Computed values

With r2SCAN (VASP), we obtain for Al solute atom at an Ge lattice site, coherent TB on (111), in Ge [Fd-3m] (charge state 0, with its electron or hole retained, as under heavy doping) a relaxation volume Ω_rel in the bulk-like region distant from the fault of 2.4 Å^3.
With r2SCAN+rVV10, we obtain for the reaction P-O + H2 → P-H + H-O of one molecule with one P-O bond in borophosphosilicate glass with three B and two P to 14 Si (modelled as Si28B6P4O75) (at one 1.58 Å bond picked for a low transition state, with the attacked P bonded to 4 O, and the leaving O to 1 P and 1 Si at an angle of 122° to the bond, in the product) (remark: the glass is a bond-switching model) a Bader charge on P at the site of attack of 3.49 e, a Bader charge q(O) of the leaving atom of -1.52 e, a net atomic charge of the molecule's attacking H from Bader analysis of -0.49 e and a Bader charge on the transferred H atom of 0.70 e.